compound  symmetry  case  theory  remark  result
germanium-I  -  W hopping between interstitial positions, path: the lowest for long-range travel, charge 0  r²SCAN  a change of spin could lower the barrier  activation energy for migration 0.61 eV
tungsten mononitride  Pm-3m, No. 221  Si hopping between interstitial positions  r²SCAN  not checked against measurements; a structure wasn't relaxed in its final electronic state  E$_m$ (3D) 7.11 eV; solution energy at the highest saddle point, relative to bulk Si 6.49 eV
ruthenium vacancy at the aluminum-terminated (001) face of Ru$_2$Al$_3$ in the Os$_2$Al$_3$ structure  -  ideal cut, lowest-energy termination  r²SCAN  this method missed its lab check on pure metals' adatoms; uses lower magnetic states in which it wasn't relaxed  hopping barrier 3.12 eV; activation energy Q for diffusion, formation plus migration, at exact stoichiometry and 300 °C 4.68 eV
zirconium mononitride  Fm-3m, No. 225  vacancy-mediated Ru diffusion, on Zr's site, paired with a vacancy of Zr  RPBE on r²SCAN geometries  not checked against measurements; a lower path may be missing; activation energies built on it missed their lab check  E$_m$ (3D) 2.38 eV; highest transition-state energy among the impurity hops, referenced to the ground-state impurity–vacancy complex 2.38 eV
Ir adatom on fcc Ir(111)  -  in a larger cell of 150 sites, ideal cut  GGA-PBEsol  the same calculation in r2SCAN missed its lab check  hopping barrier 0.41 eV
niobium trialuminide  I4/mmm, No. 139  V$_\text{Nb}$ defect, D022 structure  r²SCAN  this method missed its lab check on diffusion in compounds; a lower path may exist  migration barrier perpendicular to the c axis 4.62 eV; activation energy for diffusion in the basal plane (formation + migration), stoichiometric crystal at 300 °C 6.49 eV
alpha-quartz SiO2  P3221  Cr migration by the interstitial mechanism, path: the lowest for long-range travel along one line, charge +2  HSE  not checked against measurements  activation energy for migration 0.37 eV; ΔV$_m$ (> 0 if the migration barrier rises under compression) 5.3 Å3
niobium diboride  P6/mmm, No. 191  vacancy-mediated Ru diffusion, on Nb's site, paired with a vacancy of Nb  optB86b-vdW on r²SCAN geometries  not checked against measurements; an upper bound; a lower path may be missing; activation energies built on it missed their lab check  migration energy in the (001) plane 4.67 eV; upper limit on the migration energy for diffusion in all three dimensions 7.65 eV; highest transition-state energy among the impurity hops, referenced to the ground-state impurity–vacancy complex 2.68 eV
titanium  P6$_3$/mmc, No. 194  vacancy-mediated Al diffusion, on Ti's site, paired with a vacancy of Ti  optB86b-vdW on r²SCAN geometries  not checked against measurements  migration energy in the (001) plane 0.82 eV; upper limit on the migration energy for diffusion in all three dimensions 0.95 eV; highest transition-state energy among the impurity hops, referenced to the ground-state impurity–vacancy complex 0.82 eV; solute–vacancy binding enthalpy at 0 K (positive when the pair is bound) 0.03 eV
niobium disilicide  P6$_2$22, No. 180  V$_\text{Nb}$ defect  RPBE  the same calculation in r2SCAN missed its lab check on diffusion in compounds; a lower path may exist  migration barrier perpendicular to the c axis 4.51 eV; activation energy for diffusion in the basal plane (formation + migration), stoichiometric crystal at 300 °C 6.72 eV; migration barrier along c 4.51 eV; c-axis diffusion activation energy Q, E$_f$ + E$_m$, stoichiometric composition at 300 °C 6.72 eV
Rh  Fm-3m  Ni migration by the vacancy mechanism, path: the lowest for long-range travel, on Rh's site, paired with a vacancy of Rh  r²SCAN  -  activation energy for migration 1.58 eV
Zr  P63/mmc  Ag migration by the interstitial mechanism  PBEsol on r²SCAN geometries  not checked against measurements; activation energies built on it missed their lab check  E$_m$ along [001] 0.25 eV; E$_m$ (3D) 0.26 eV